Formula  Case  Method  Vertical displacement of SiF at 101.8 fs [Å]  Vertical displacement of SiF at 128.8 fs [Å]
(OH + H)/Si(100)-(2×1) (one pair per dimer, all OH on one side of the row, then OH → F at 0.8 nm⁻²)  recoil ejection of SiF from the surface, single trajectory, recoil energy 8.701 eV, whole SiF group kicked along the outward surface normal, 3 Si–Si bonds to the surface, group's Si atom 2.11 Å below the topmost atom, 1.18 nm² cell, 0 K  r2SCAN molecular dynamics  3.53  4.02